Simulation summary

Cl impurity at the fcc Ir Σ9 (114)[1-10] symmetric tilt GB, substituting for Ir, 0.8 solute atoms per nm² / r2SCAN (remark: a lower structure may exist) / minimum Cl-Ir internuclear distance 2.40 Å / Bader charge of the Cl solute -0.33 e / expansion normal to the boundary relative to the clean boundary 0.02 Å